Calculated properties

Calculations on a (001) film of TaPt2 (about 8 Å thick ({11-20} on the underlying hexagonal axes), with Nb for the outermost Ta) with PBEsol+D3(BJ)-ATM yield a work function of 4.2 eV.
Calculations on the (10-10) surface of Au5In2Sb2 (P-3m1) (14.2 Å film) with DFT (PBEsol) yield a work function of 4.5 eV.